Calculated properties

[DFT-LDA] YTaN2O (space group C2/m) (remark: doubtful: it includes the strain energy of another functional's geometry): structural energy difference relative to the Fmmm form = -15.62 meV/atom
[HSEsol] LaTaN2O (space group P3221, no. 154) (remark: doubtful: it includes the strain energy of another functional's geometry): structural energy difference relative to the Fmmm form = -30.64 meV/atom